Computed values

formula	symmetry	system	functional	remark	height of the highest saddle point above the substitutional configuration of the diffusing atom [eV]
Hf	P63/mmc	Be migration by the interstitial mechanism	PBEsol on r2SCAN geometries	the same calculation in r2SCAN missed its lab check	1.82